Task: estimate the r2SCAN+rVV10 result for Na₂Hf(BO₃)₂ (R3̄, No. 148).
Answer: magnetic moment 0.0 μB per atom